Compound	Symmetry	Case	Theory	Remark	Result
niobium disilicide (NbSi$_{2}$)	P6$_{2}$22, hexagonal	rhodium diffusing by the vacancy mechanism, substitutional on the Nb site, paired with a Nb vacancy, chemical potentials limited by the elemental phases or spontaneous vacancy formation, competing compounds neglected	RPBE on r2SCAN geometries	the same calculation in r2SCAN missed its lab check; an upper bound; diffusion in real samples may be far faster	Q with thermal equilibrium vacancies (Nb-rich limit) 7.93 eV; Q with thermal equilibrium vacancies (Si-rich limit) 6.36 eV
decomposition of SiHI* into SiI* and H* over Si/Ti-terminated TiSi$_{2}$(131) in the C54 phase (lattice constants ordered a < b < c)	-	-	harmonic transition-state theory on r2SCAN+rVV10//rev-vdW-DF2	the same calculation in rev-vdW-DF2 missed its lab check on barriers	base-10 logarithm of the forward reaction rate constant in s⁻¹ at 200 °C 9.1; base-10 logarithm of the forward reaction rate constant in s⁻¹ at 300 °C 9.8; base-10 logarithm of the forward reaction rate constant in s⁻¹ at 400 °C 10.3; log10 of the backward rate constant in site⁻¹ s⁻¹ at 300 °C and unit coverages 10.1
solid Tb(bipy)(hfac)3	-	disordered molecular crystal modeled as ordered, space group P$\bar{1}$, 4 formula units in the primitive cell	rev-vdW-DF2	-	crystal density 2.080 g cm⁻³
In-Ga-Zn oxide (amorphous, 1:4:1 metal atomic ratio)	-	12 Zn atoms, melt-quench model no. 5, without defects	LAK on r2SCAN geometries	such values missed their lab check; a learned potential made the glass	overall mean magnitude of the ⁶⁷Zn NMR quadrupolar coupling C_Q 24.0 MHz; mean absolute ⁶⁷Zn quadrupolar coupling constant C_Q over the 7 sites coordinated by 4 O atoms 26.6 MHz; mean absolute ⁶⁷Zn quadrupolar coupling constant C_Q over the 5 sites coordinated by 5 O atoms 20.2 MHz
hydroxylated β-Ga2O3(010), with 5.8 terminal OH and 5.8 bridging OH per nm²	-	reacted acetylacetone (enol) (split into C5H7O2 (on Ga) and H (on O)), coverage 0.73 per nm²	r2SCAN on r2SCAN+rVV10 geometries	other products may be lower	vacuum-level shift upon adsorption (vs. the adsorbate-free surface) -0.60 eV
amorphous In-Ga oxide (In:Ga = 1:1)	-	O atom (neighbours Ga at 1.83 Å (which has 4 O), Ga at 1.90 Å (4 O), In at 2.13 Å (6 O)), defect-free, quenched sample 6	LAK ΔSCF on r2SCAN geometries	not checked against measurements; a learned potential made the glass	O 1s binding energy relative to the average for oxygen in the defect-free film 0.15 eV
amorphous indium zinc oxide with an atomic In:Zn ratio of 5:1	-	In atom (bonded to 6 O at 2.12 to 2.32 Å), melt-quench model no. 4, without defects	LAK on r2SCAN geometries	such values missed their lab check, which had only other elements; a learned potential made the glass	¹¹⁵In C_Q 189 MHz
germanium (Ge)	-	Cd$_\text{Ge}$, at the measured lattice, charge 0, spin 1, about C3v symmetry, nucleus: Cd with 4 Ge at 2.51 to 2.57 Å, part of the defect, 2.57 Å from the atom with the most spin	HSE06	probably depends on the cell's size; sensitive to the k-mesh	atomic spin population (Voronoi partitioning) 0.165 electrons; l = 0 projected spin population in the atom's PAW sphere -0.005 electrons; atomic p spin population ρ$_{p}$ (PAW sphere) 0.094 electrons; d-projected spin magnetization within the atom's PAW sphere 0.019 electrons; atomic f spin population ρ$_{f}$ (PAW sphere) 0.001 electrons
reaction SiF$_{4}$* → SiF$_{3}$* + F* on Si-terminated IrSi(011) (axes b < a < c) precovered with 15.3 Si per nm²	-	slab cell with a surface area of 1.57 nm²	harmonic transition-state theory on optB88-vdW//rev-vdW-DF2	the same calculation in rev-vdW-DF2 missed its lab check on clean surfaces' barriers; the surface itself rearranges; the layer is metastable; DFT didn't follow the whole path	base-10 logarithm of the forward reaction rate constant in s⁻¹ at 200 °C 5.1; base-10 logarithm of the forward reaction rate constant in s⁻¹ at 300 °C 6.2; base-10 logarithm of the forward reaction rate constant in s⁻¹ at 400 °C 7.0; log10 of the backward rate constant in site⁻¹ s⁻¹ at 300 °C and unit coverages -6.5; log10 of the reactive sticking coefficient at 300 °C -6.0
O interstitial near the amorphous La$_{2}$O$_{3}$/amorphous SiO$_{2}$ interface	-	charge-dependent bonding (+2: 3 La + 1 O, -2: 4 La), 5.3 Å within a-La$_{2}$O$_{3}$ from interface 1	TASK	one site in one model; the same calculation in HSE06 missed its lab check	effective correlation energy U (negative for negative-U behavior), charge state +1 -1.09 eV
sapphire (aluminum(III) oxide)	-	Mg$_\text{Al}$-C$_\text{Al}$ pair, charge +3, C1 symmetry, local vibrational mode: the 2nd highest of 3	r²SCAN	its lab check passed, but had no case like this; the ground state's spin is unsure	harmonic frequency 1360 cm^-1; harmonic frequency with ¹³C substituted for ¹²C at the defect C atom 1321 cm^-1
aqueous half-reaction [Ru(NH3)3(H2O)4]⁴⁺ + e⁻ ⇌ [Ru(NH3)3(H2O)3]³⁺ + H2O	-	-	PBE0-D3(BJ)/SMD//B3LYP-D4 with no outer waters and a literature proton hydration energy	the same calculation in ωB97M-V/SMD missed its lab check; the method's mean absolute error on like measurements is 0.38 V	standard reduction potential E° versus the standard hydrogen electrode 3.03 V
α-cristobalite SiO2(101) with 4.9 single silanols per nm²	-	band of the O-H stretch of weakly hydrogen-bonded OH bonded to Si (the higher in wavenumber of 2 such; 3 modes per cell) at the reacting site after the step O-SiMe3* + [AlMe2(OiPr)]2 → O-Al2Me3(OiPr)2* + SiMe4 (earlier: SiMe3(NMe2) binds at O-H and loses NMe2 as HNMe2), 1.6 nm² cell	r2SCAN+rVV10	such values missed their lab check in r2SCAN+rVV10; the product may have lower forms; rough for a hydrogen-bonded group	anharmonic wavenumber ν̃_anh (Morse approximation) 3557 cm^-1
isolated Sb adatom at the B-type step (triangular microfacet) on Pd(111)	-	-	transition-state theory on RPBE with PBEsol's prefactor	the same calculation in r2SCAN+rVV10 missed its lab check on barriers; the slab's magnetism may be an artefact; only a scale, as the barrier is under 3 kT	hop frequency per pathway on the terrace at 250 °C 1.8e+11 s⁻¹; hop frequency per pathway on the terrace at 400 °C 3.1e+11 s⁻¹
monoclinic zirconium(IV) oxide	-	N$_\text{O}$-Mg$_\text{Zr}$ pair, charge +2, spin 1/2, on the O site with 3 Zr at a mean 2.09 Å, about C1 symmetry, nucleus: Zr with 7 O at 2.09 to 2.28 Å, 3.31 Å from the atom with the most spin	PBEsol on HSE06 geometries	-	⁹¹Zr nuclear quadrupole coupling constant (NQCC) -44.5 MHz; atomic spin population (Voronoi partitioning) 0.013 electrons
cubic yttrium sesquioxide	-	Co$_\text{Y}$, Y site, CN = 6 (O), d$_{avg}$ = 2.28 Å, M = 3 μB (q = +1), 4 μB (q = 0), metastable at q = +1	DD-r2SCAN	the same atoms are lower as another defect; such values missed their lab check	vertical optical emission energy, conduction band to defect, charge +1 before capture 4.66 eV; vertical excitation energy from the defect level to the CBM, initial charge state 0 6.66 eV
amorphous In-Ga-Zn oxide (In:Ga:Zn = 1:2:1)	-	O atom (of a hydroxyl; neighbours Ga at 1.95 Å (which has 5 O), Zn at 1.97 Å (4 O); H at 0.990 Å; 0.99 Å from the defect) at interstitial H (charge +1; as a hydroxyl; nearest metals Zn at 2.2 Å, Zn at 2.6 Å, Ga at 2.7 Å, Ga at 2.8 Å and In at 2.9 Å)	r²SCAN	such values missed their lab check; a learned potential made the glass	¹⁷O quadrupolar coupling constant C_Q -5.99 MHz; asymmetry parameter η of the electric field gradient tensor 0.63
amorphous indium gallium oxide with an atomic In:Ga ratio of 3:1	-	In atom (with a share of the trapped electrons; neighbours O at 2.04, 2.10, 2.12, 2.24 and 2.37 Å; nearest metal Ga at 3.12 Å; 2.25 Å from the defect) at an O vacancy (charge 0; the missing O was bonded to 2 In and 2 Ga; nearest metals Ga at 1.7 Å, In at 2.3 Å, Ga at 2.4 Å, In at 2.5 Å and Ga at 3.5 Å)	r2SCAN ΔSCF	not checked against measurements; a learned potential made the glass; the structure isn't a minimum in HSE06; it may ionize in a larger cell	In 3d binding energy relative to the average for indium in the defect-free film -0.20 eV
the gas-phase dissociative ionization e⁻ + W(CO)4(NCMe) → W(CO)3(NCMe)⁺ + CO + 2 e⁻	-	NCMe: acetonitrile	ωB97M-V//ωB97X-D3(BJ)	not checked against measurements; far from the other functionals	thermochemical threshold at 0 K 8.50 eV
lanthanum- and yttrium-doped Pca2_1 HfO$_{2}$ with the two dopants on 3.12% and 3.12% of the cation sites respectively and 1.56% of the O sites vacant for charge compensation	-	cell relaxed to zero stress, single Hf$_{30}$LaYO$_{63}$ SQS, lowest-energy polarization inversion path found with no imposed uniformity, 32 f.u.	GGA-PBEsol	not checked against measurements	ferroelectric switching barrier 47.9 meV per formula unit
reaction Rh(MeCp)(chd)* → Rh(cyclo[C(CH2)CHCHCHCH])(chd)* + H* on Rh(211)	-	chd: 1,3-cyclohexadiene	harmonic transition-state theory on r2SCAN+rVV10//rev-vdW-DF2	the same calculation in rev-vdW-DF2 missed its lab check on barriers; an adsorbate's ring lies on the surface, and has nearly left its metal; the slab's lower magnetic state isn't used	base-10 logarithm of the forward reaction rate constant in s⁻¹ at 200 °C 9.4; base-10 logarithm of the forward reaction rate constant in s⁻¹ at 300 °C 10.0; base-10 logarithm of the forward reaction rate constant in s⁻¹ at 400 °C 10.4
Zn at the Σ9 (114)[1-10] symmetric tilt grain boundary in bcc W	-	substituting for W 1.3 Å from the boundary plane, one solute atom per 0.85 nm²	r²SCAN	this method missed its lab check	energy change on moving the solute from a substitutional site in bulk W to the segregation site -0.50 eV
uncovered (111) face of aluminum	-	O atom (in CO; bonded to C; O-C 1.14 Å) of the adsorbed product of the step Co(C5H5)(CO)* → Co(C5H5)* + CO* (earlier: CoCp(CO)2 dissociates at its bond to CO), 0.91 nm⁻² coverage	PBEsol ΔSCF on r2SCAN+rVV10 geometries	not checked against measurements; the product may have lower forms	ΔE$_{B}$(O 1s) + Φ(adsorbate-free surface), relative to gaseous (C5H5)Co(CO)2, O bonded to C -2.31 eV
thermal ALD of CoSi2 on Si-terminated CoSi2(111) from Co(tmeda)Cl2, then SiH4, then H2	-	doses: 10 Pa for 2 s then 100 Pa for 10 s then 100 Pa for 10 s, with 5 s purges, tmeda: tetramethylethylenediamine	a mean-field microkinetic model on RPBE//rev-vdW-DF2 (worse than guessing on published processes)	this model missed its lab check; growth from the precursor alone may be false; the precursor already loosens a ligand as it lands; the model has no sink for the precursor's carbon, so any that stays limits growth; some by-products' volatility is assumed; saturation is unsure, as dense layers rebuild the surface; no growth of CoSi2; that may be false, as this functional puts deposition too far uphill	net per-cycle Co growth at 100 °C 0.11 atoms/nm²; net per-cycle Si growth at 100 °C 0.11 atoms/nm²
reactant complex of the gas-phase ligand exchange Cu(acac)2 + Al(CH3)3 → Cu(acac)(CH3) + Al(acac)(CH3)2	-	doublet; acac: acetylacetonate	ωB97X-D3(BJ)	-	distance between the Cu and O atoms whose bond is broken in the reaction 1.96 angstrom; bond order (Mayer) of the Cu–O bond broken on going from reactants to products 0.95; distance between the Al and C atoms whose bond is broken in the reaction 2.00 angstrom; bond order (Mayer) of the Al–C bond broken on going from reactants to products 0.97; r(Cu–C) for the bond made in the reaction 2.70 angstrom; copper-carbon bond order from Mayer analysis for the bond that the reaction forms 0.09
reaction Ni(tmeda)Cl2(g) + 3 SiH3N(CH3)2(g) → NiSi2(s) + tmeda(g) + 3 CH3NCH2(g) + SiCl2(g) + 6 H2(g)	-	tmeda: tetramethylethylenediamine	ωB97M-V with measured sublimation enthalpies and rev-vdW-DF2's formation energy of the solid	this method missed its lab check	ΔH$_{r}$ at 298 K 3.94 eV
gallium mononitride (GaN)	-	V$_\text{Ga}$-Be$_\text{Ga}$ pair, M$_{tot}$ = 2 μ_B at q = -2, M$_{tot}$ = 1 μ_B at q = -3	DD-r2SCAN + one-dimensional multiphonon theory with HSE06 coupling	the pair isn't bound at some charges; such values missed their lab check badly, and real capture can be far faster	direct multiphonon electron capture cross-section at room temperature, charge state -2 2.8e-21 cm²
reactant adduct in the vapor-phase protolysis step Ta(CH$_{3}$)$_{3}$Cl$_{2}$ + HBr → Ta(CH$_{3}$)$_{3}$BrCl + HCl	-	spin-zero state	PW6B95-D3(BJ)//ωB97X-D3(BJ)	not checked against measurements	ΔH(298 K) relative to separated reactants -12.1 kJ/mol
perovskite (BaTiO$_{3}$)_8 containing 2 Ba-site Y and 2 Ti-site Al	-	1 SQS, σ = 0, Cm, a$_{pc}$ ≤ b$_{pc}$ ≤ c$_{pc}$, monodomain, 0 K, clamped lattice	LDA	the same calculation in r2SCAN+rVV10 missed its lab check; the cell is polar, so this may be a frozen ferroelectric's response	lowest principal value of the static dielectric constant κ 37.0; middle eigenvalue of ε$_{static}$ 96.8; maximum principal static relative permittivity 101
(110) surface of GaAs with one OH group bound to each outermost gallium atom and one hydrogen atom to each outermost arsenic atom	-	Si atom (in SiH3; bonded to 3 H, and to O of the surface) of the adsorbed product of the step O-H* + SiH3(NiPr2) → O-SiH3* + HNiPr2, 0.74 nm⁻² coverage	HSE06 ΔSCF on r2SCAN+rVV10 geometries	not checked against measurements; the surface is metastable, as it has a lower form; the product may have lower forms	ΔBE(Si 2p3/2) vs. Si bonded to 3 H and N in SiH$_{3}$(NiPr$_{2}$)(g) -0.59 eV
ordered ZnSe$_{0.25}$S$_{0.75}$	P$\bar{4}$3m, cubic	Al$_\text{i}$, atomically ordered alloy	DD-RSH-CAM	the guest may have taken a host atom's site	nearest-neighbour Al–S distance, charge state +2 2.30 angstrom; nearest-neighbour Al–S distance, charge state +1 2.35 angstrom
gas-phase reaction Ta((CH$_{3}$)$_{3}$CN)(N(CH$_{3}$)$_{2}$)3 + HCl ⟶ Ta((CH$_{3}$)$_{3}$CNH)(N(CH$_{3}$)$_{2}$)3Cl, an addition	-	-	ωB97X-D3(BJ)	-	first reactant's Hirshfeld charge on tantalum 0.67 e; internuclear distance of the reacting H–Cl bond in the second reactant 1.28 angstrom; MBO(H–Cl) for the reacting bond in the second reactant 0.99